{"formula": "FeIn(BO3)2", "sg": "#148", "case": "start: r²SCAN", "xc": "DFT (r2SCAN)", "energy gap Eg of the r²SCAN calculation used as input to G₀W₀ [eV]": 1.85}